Computed values

## porous carbon-doped oxide (SiCOH) with a methyl-to-silicon ratio of 2:3 (Si₂₇C₁₈O₄₅H₅₄ supercell), reaction Si-CH3 + H2 → Si-H + CH4 of one molecule with one Si-CH3 bond, at one 1.84 Å bond picked as typical, with the attacked Si bonded to 3 O and 1 C, and the leaving C to 3 H and 1 Si at angles of 111°, 111° and 112° to the bond
r2SCAN+rVV10 results
remark: not checked against measurements; the glass is a bond-switching model
encounter complex energy relative to the infinitely separated molecule and glass: -0.04 eV

## phosphorus-doped oxide (PSG) with 1 P per 8 Si (Si₃₂P₄O₇₄ cell), reaction P-O + HF → P-F + H-O of one molecule with one P-O bond, at one 1.56 Å bond picked as typical, with the attacked P bonded to 4 O, and the leaving O to 1 P and 1 Si at an angle of 143° to the bond
r2SCAN+rVV10 results
remark: not checked against measurements; the glass is a bond-switching model
encounter complex energy relative to the infinitely separated molecule and glass: -0.64 eV

## fluorinated silicate glass (SiOF) containing 7 at.% F (Si₃₆F₈O₆₈ cell), reaction Si-O + HCl → Si-Cl + H-O of one molecule with one Si-O bond, at one 1.62 Å bond picked for a low product, with the attacked Si bonded to 1 F and 3 O, and the leaving O to 2 Si at an angle of 135° to the bond
rev-vdW-DF2 on r2SCAN+rVV10 geometries results
remark: not checked against measurements; the glass is a bond-switching model
encounter complex energy relative to the infinitely separated molecule and glass: -0.36 eV

## a-SiO₂ (1 OH per 6 Si, Si₃₆O₇₅H₆ supercell), reaction Si-OH + H2O → Si-OH + H2O of one molecule with one Si-OH bond, at one 1.61 Å bond picked for a low transition state, with the attacked Si bonded to 4 O, and the leaving O to 1 H and 1 Si at an angle of 120° to the bond
r2SCAN+rVV10 results
remark: not checked against measurements; the glass is a bond-switching model
encounter complex energy relative to the infinitely separated molecule and glass: -0.84 eV

## amorphous SiBCN containing 8 atomic percent hydrogen (modeled as Si₂₈B₂₄N₅₄C₈H₁₀), reaction Si-N + H2 → Si-H + H-N of one molecule with one Si-N bond, at one 1.86 Å bond picked for a low transition state, with the attacked Si bonded to 3 N and 1 C, and the leaving N to 3 Si at angles of 107° and 119° to the bond
rev-vdW-DF2 on r2SCAN+rVV10 geometries results
remark: not checked against measurements; the glass is a bond-switching model; this glass's gap and easiest reactions may be those of defects
encounter complex energy relative to the infinitely separated molecule and glass: 0.03 eV

## a-SiCN:H with 39 at.% H (modeled as Si₃₆N₂₂C₂₈H₅₄), reaction Si-H + HBr → Si-Br + H2 of one molecule with one Si-H bond, at one 1.49 Å bond picked for a low product, with the attacked Si bonded to 1 H and 3 N, and the leaving H to 1 Si
PBE0-D3(BJ) on r2SCAN+rVV10 geometries results
remark: not checked against measurements; the glass is a bond-switching model
encounter complex energy relative to the infinitely separated molecule and glass: 0.16 eV

## borosilicate glass with four B to 15 Si (modelled as Si30B8O72), reaction Si-O + H2O → Si-OH + H-O of one molecule with one Si-O bond, at one 1.63 Å bond picked for a low transition state and for a low product, with the attacked Si bonded to 4 O, and the leaving O to 1 B and 1 Si at an angle of 137° to the bond
r2SCAN+rVV10 results
remark: not checked against measurements; the glass is a bond-switching model
encounter complex energy relative to the infinitely separated molecule and glass: -0.23 eV

## amorphous Si₄₂C₁₀O₆₄ cell representing H-free SiOC with 9 at.% C, reaction Si-O + HCl → Si-Cl + H-O of one molecule with one Si-O bond, at one 1.66 Å bond picked as typical, with the attacked Si bonded to 3 O and 1 C, and the leaving O to 2 Si at an angle of 129° to the bond
rev-vdW-DF2 on r2SCAN+rVV10 geometries results
remark: not checked against measurements; the glass is a bond-switching model
encounter complex energy relative to the infinitely separated molecule and glass: -0.40 eV